Simulation summary

We ran DFT-r2SCAN on an O atom (bonded to 1 In, 1 Ga and 1 Zn; 2.88 Å from the defect) at interstitial H (charge -1; as H on metal; nearest metals Ga at 1.6 Å, Zn at 1.8 Å, Ga at 2.9 Å, In at 3.0 Å and Ga at 3.2 Å) in amorphous InGaZnO4 (remark: not checked against measurements; a learned potential made the glass; usually not the lowest form at this charge; without the cell's charged background, about 0.2 eV higher per unit of positive charge; with the core hole its sign may differ) and found that its initial-state oxygen 1s core-electron binding energy minus its mean value in the film without defects is -0.14 eV and its O 1s binding energy shift in the initial-state approximation, relative to the same atom without the defect is 0.06 eV.
We ran r²SCAN+rVV10 on a Si atom (bonded to 2 H and 2 Cl, and to O of the surface) of intact adsorbed SiH2Cl2 on hydroxylated α-Al$_{2}$O$_{3}$(0001) slab carrying 15.3 bridging OH groups per square nanometer of surface (adsorbate coverage of 0.73 per nm²) (remark: a bond of the surface opens) and found that its silicon–hydrogen bond length is 1.47 Å, its minimum Si–Cl bond length is 2.25 Å, its longest Si–Cl bond is 2.30 Å, its adsorbate–surface Si–O bond length is 1.74 Å and its perpendicular height above the outermost heavy atom of the adsorbate-free substrate is 2.1 Å.